DFT results

[rev-vdW-DF2] α-cristobalite SiO2(101) with 4.9 single silanols per nm², band of the Hf-N stretch of N bonded to two C and Hf (mixed with the rock of CH3 bonded to N; symmetric N-C stretch of CH3 bonded to N; one mode per cell) at the reacting site after the step O-Hf(C5H5)(NMe2)2* → O-HfH(C5H5)(NMe2)* + MeN=CH2 (earlier: HfCp(NMe2)3 binds at O-H and loses NMe2 as HNMe2), 1.6 nm² cell (remark: the product may have lower forms): mean length of the stretching bonds = 2.013 Å
[PBEsol] otherwise adsorbate-free Si(001)(2×1), band of the C-H stretch of CH bonded to three Si (one mode per cell) at the reacting site before the step Cl* + H* → HCl(g) (at neighbouring atoms of two dimers in one row (Si-Cl and C-H)), 2.4 nm² cell: mean length of the stretching bonds = 1.110 Å